DFT results

formula	system	theory	remark	result
Ru(0001) surface with a 1/4 ML p(2×2) oxygen adlayer in hcp hollow sites	surface Ru atom (bonded to 9 Ru, and to Cl of the adsorbate; 1.2 Å below the adsorbate-free surface's top heavy atom; one of 3 alike) beside reacted InCl3 (split into In (on Ru) and 3 × Cl (on Ru)), adsorbed at a surface density of 0.99 × 10¹⁴ per cm²	PBEsol ΔSCF on r2SCAN+rVV10 geometries	its lab check passed, but had no case like this; other products may be lower	core-level Ru 3d5/2 binding energy (from the Fermi level, calibrated to one measured line) 279.79 eV; core-level Ru 3d5/2 binding-energy shift (relative to the substrate's own line) -0.20 eV
bare RuAl(110)	surface Ru atom (bonded to 6 Al and 4 Ru, and to S of the adsorbate; 0.1 Å above the adsorbate-free surface's top heavy atom) beside reacted EtSH (split into C2H5S (on Ru) and H (on Ru)), coverage 1.00 per nm²	r2SCAN ΔSCF on r2SCAN+rVV10 geometries	its lab check passed, but had no case like this; its calibration, in a metal, may not carry over; other products may be lower	core-level Ru 3d5/2 binding energy (from the Fermi level, calibrated to one measured line) 279.00 eV